α-MgH2 (100) (P42/mnm), film thickness 6.8 Å by GGA-PBE => distance between the film's outermost nuclei 6.511 Å, shortest distance between two atoms 1.882 Å
trigonal SrCdSnH2 (11-20) (P3m1), film thickness 9.5 Å by GGA-PBEsol => distance between the film's outermost nuclei 8.988 Å, shortest distance between two atoms 1.808 Å
fluorite-type LaH2 (311), film thickness 10.1 Å by GGA-PBEsol => distance between the film's outermost nuclei 9.213 Å, shortest distance between two atoms 2.264 Å
rock-salt BaO (110) (Fm-3m), film thickness 7.8 Å by GGA-PBEsol => distance between the film's outermost nuclei 5.859 Å, shortest distance between two atoms 2.489 Å
orthorhombic PbCaH4 (100) (Pmn21), film thickness 5.4 Å by GGA-PBEsol => distance between the film's outermost nuclei 4.345 Å, shortest distance between two atoms 1.983 Å
rock-salt NaH (001), film thickness 21.5 Å by r²SCAN => distance between the film's outermost nuclei 19.22 Å, shortest distance between two atoms 2.386 Å
cubic SrCl2 (111), film thickness 8.0 Å by GGA-PBEsol => distance between the film's outermost nuclei 6.139 Å
orthorhombic VCo2NiSi2 (100) (Pmn21), film thickness 7.3 Å by GGA-PBE (remark: doubtful) => distance between the film's outermost nuclei 6.115 Å
rokühnite (H4FeO2Cl2), (110) surface, film thickness 5.8 Å by GGA-PBE => distance between the film's outermost nuclei 4.219 Å, shortest distance between two atoms 0.976 Å
trigonal Te (0001) (P3121), film thickness 9.9 Å by GGA-PBEsol => distance between the film's outermost nuclei 7.296 Å
monoclinic NaOH (010), film thickness 5.1 Å by GGA-PBEsol => distance between the film's outermost nuclei 4.612 Å, shortest distance between two atoms 0.980 Å
β-SbO2 (001) (C2/c), film thickness 11.7 Å by GGA-PBEsol => distance between the film's outermost nuclei 10.91 Å
rock-salt LiCl (Fm-3m), (001) surface, 10.2 Å film by GGA-PBEsol => distance between the film's outermost nuclei 7.747 Å
cubic K (001) (Im-3m), film thickness 10.4 Å by GGA-PBEsol => distance between the film's outermost nuclei 8.006 Å
trigonal BaAlSiH (11-20) (P3m1), film thickness 10.8 Å by GGA-PBEsol => distance between the film's outermost nuclei 10.96 Å, shortest distance between two atoms 1.671 Å
α-KHF2 (100) (I4/mcm), film thickness 8.4 Å by r²SCAN => distance between the film's outermost nuclei 7.065 Å, shortest distance between two atoms 1.068 Å
cubic TiH2 (111), film thickness 7.7 Å by GGA-PBE => distance between the film's outermost nuclei 6.864 Å, shortest distance between two atoms 1.908 Å
hexagonal CoAg (11-20) (P-6m2), film thickness 5.4 Å by GGA-PBE => distance between the film's outermost nuclei 4.387 Å
tetragonal NbH (001) (I4/mmm), film thickness 9.8 Å by GGA-PBEsol => distance between the film's outermost nuclei 8.026 Å, shortest distance between two atoms 1.864 Å
B2 TiZn (110) (Pm-3m), film thickness 4.4 Å by GGA-PBEsol => distance between the film's outermost nuclei 3.001 Å
α-Li3N (10-10), film thickness 18.8 Å by GGA-PBEsol (remark: doubtful: the cell may not be fully relaxed) => distance between the film's outermost nuclei 17.78 Å
trigonal AuYS2 (11-20) (P3m1), film thickness 4.4 Å by GGA-PBE => distance between the film's outermost nuclei 2.764 Å
rhombohedral CdCoTe2 (11-20) (R3m), film thickness 6.4 Å by GGA-PBEsol (remark: not the ground state) => distance between the film's outermost nuclei 4.748 Å
cotunnite-type CaH2 (010), film thickness 8.9 Å by r²SCAN => distance between the film's outermost nuclei 7.893 Å, shortest distance between two atoms 2.138 Å